First-principles data

1. Hg₂In₄Bi in P-1, #2: r2SCAN density 9.29 g/cm³, cohesive energy 1.81 eV/atom, states at Fermi level 0.408 per eV per atom
2. ReN₃ in Pmmn, #59: r2SCAN magnetic moment 0.00 μB/atom
3. LuZnF₅ in C2/c, #15: PBE0 formation energy -3.44 eV/atom
4. CaIn₂SbAs in P-3m1, #164: HSE06+D3 volume 27.9 Å³/atom